Calculated properties

process Br₂ + GaCl₂(NH₂)(H₂O) → NH₂Br + GaBrCl₂(H₂O) in the aqueous phase, 1 molar in pure water, molecules treated as undissociated, explicit solvent omitted by r²SCAN-D4/SMD//B3LYP-D4 (remark: checked against only a few measurements) => G(products) − G(reactants) at 25 °C 33.0 kJ/mol
process HBr + GaCl₂(NH₂)(H₂O) → NH₃ + GaBrCl₂(H₂O) in the aqueous phase, 1 molar in pure water, molecules treated as undissociated, explicit solvent omitted by PBE0-D3(BJ)/SMD//B3LYP-D4 (remark: checked against only a few measurements) => G(products) − G(reactants) at 25 °C -15.7 kJ/mol
process HCl + SiF₃(NHSiH₃) → SiF₃Cl + SiH₃(NH₂) in the aqueous phase, 1 molar in pure water, molecules treated as undissociated, explicit solvent omitted by DLPNO-CCSD(T)/CBS//B3LYP-D4 plus ωB97M-V/SMD solvation (remark: checked against only a few measurements) => G(products) − G(reactants) at 25 °C 1.8 kJ/mol
process NH₃ + Si(OH)₄ → Si(OH)₃(NH₂) + H₂O in the aqueous phase, 1 molar in pure water, molecules treated as undissociated, explicit solvent omitted by DLPNO-CCSD(T)/CBS//B3LYP-D4 plus ωB97M-V/SMD solvation (remark: checked against only a few measurements) => G(products) − G(reactants) at 25 °C 44.9 kJ/mol
the aqueous reaction HF + Nb(O)(OH)2(NHNb(O)(OH)2) → Nb(O)(OH)2(NH2) + Nb(O)F(OH)2, undissociated molecules at 1 mol/L in pure water, no explicit solvent by r²SCAN-D4/SMD//B3LYP-D4 (remark: checked against only a few measurements; the continuum hydrates HF too weakly) => G(products) − G(reactants) at 25 °C -103.1 kJ/mol
the aqueous reaction H2O + Ta(O)(OH)2(NHTa(O)(OH)2) → Ta(O)(OH)2(NH2) + Ta(O)(OH)3, undissociated molecules at 1 mol/L in pure water, no explicit solvent by LC-ωPBE-D3(BJ)/SMD//B3LYP-D4 (remark: checked against only a few measurements) => G(products) − G(reactants) at 25 °C -46.1 kJ/mol
aqueous reaction H3PO4 + In(OH)2(OInF(OH)(H2O))(H2O) → P(O)(OH)2(OInF(OH)(H2O)) + In(OH)3(H2O), 1 molar in pure water, molecules treated as undissociated, explicit solvent omitted by ωB97M-V/SMD//B3LYP-D4 (remark: checked against only a few measurements) => G(products) − G(reactants) at 25 °C -7.0 kJ/mol, reaction energy (electronic, no ZPE or thermal corrections) 5.0 kJ/mol
process NH₃ + SiF(NH₂)₂(NHSiH₃) → SiH₃(NH₂) + SiF(NH₂)₃ in the aqueous phase, 1 molar in pure water, molecules treated as undissociated, explicit solvent omitted by LC-ωPBE-D3(BJ)/SMD//B3LYP-D4 (remark: checked against only a few measurements) => G(products) − G(reactants) at 25 °C 8.8 kJ/mol
process HF + SiH(OH)₂(OSiH₃) → SiH₃(OH) + SiHF(OH)₂ in the aqueous phase, 1 molar in pure water, molecules treated as undissociated, explicit solvent omitted by LC-ωPBE-D3(BJ)/SMD//B3LYP-D4 (remark: checked against only a few measurements; the continuum hydrates HF too weakly) => G(products) − G(reactants) at 25 °C -29.1 kJ/mol
aqueous reaction CH6O6Si4 (SMILES C[Si]12O[SiH]3O[SiH](O[SiH](O3)O1)O2) + HF → CH7FO6Si4 (SMILES C[Si]1(F)O[SiH]2O[SiH](O)O[SiH](O2)O1), 1 molar in pure water, molecules treated as undissociated, explicit solvent omitted by r²SCAN-D4/SMD//B3LYP-D4 (remark: checked against only a few measurements; the continuum hydrates HF too weakly) => G(products) − G(reactants) at 25 °C -83.4 kJ/mol
aqueous reaction CH3COOH + Al(OH)2(OAl(OH)2(H2O))(H2O) → Al(OH)2(OC(O)(CH3))(H2O) + Al(OH)3(H2O), 1 molar in pure water, molecules treated as undissociated, explicit solvent omitted by ωB97M-V/SMD//B3LYP-D4 (remark: checked against only a few measurements) => G(products) − G(reactants) at 25 °C 26.6 kJ/mol, reaction energy (electronic, no ZPE or thermal corrections) 32.9 kJ/mol
process CH₃C(O)OOH + Si(OH)(NH₂)(SiH₃)₂ → CH₃COOH + Si(OH)(NH₂)(SiH₃)(OSiH₃) in the aqueous phase, 1 molar in pure water, molecules treated as undissociated, explicit solvent omitted by DLPNO-CCSD(T)/CBS//B3LYP-D4 plus ωB97M-V/SMD solvation (remark: checked against only a few measurements) => G(products) − G(reactants) at 25 °C -549.8 kJ/mol
the aqueous reaction H2O + Si(SiH3)4 → Si(OH)(SiH3)3 + SiH4, undissociated molecules at 1 mol/L in pure water, no explicit solvent by ωB97M-V/C-PCM//B3LYP-D4 (remark: checked against only a few measurements) => G(products) − G(reactants) at 25 °C -51.3 kJ/mol
the aqueous reaction Br2 + SiF2(SiH3)2 → SiF2Br(SiH3) + SiH3Br, undissociated molecules at 1 mol/L in pure water, no explicit solvent by r²SCAN-D4/SMD//B3LYP-D4 (remark: checked against only a few measurements) => G(products) − G(reactants) at 25 °C -293.1 kJ/mol
aq. reaction yielding SiH₃(NH₂) + Si(OH)₃(OP(O)(OH)₂) from H₃PO₄ + Si(OH)₃(NHSiH₃), 1 molar in pure water, molecules treated as undissociated, explicit solvent omitted by PBE0-D3(BJ)/SMD//B3LYP-D4 (remark: checked against only a few measurements) => G(products) − G(reactants) at 25 °C -28.2 kJ/mol
the aqueous reaction H2O2 + V(O)(OH)2(OV(O)(OH)2) → V(O)(OH)3 + V(O)(OH)2(OOH), undissociated molecules at 1 mol/L in pure water, no explicit solvent by ωB97M-V/C-PCM//B3LYP-D4 (remark: checked against only a few measurements) => G(products) − G(reactants) at 25 °C 5.4 kJ/mol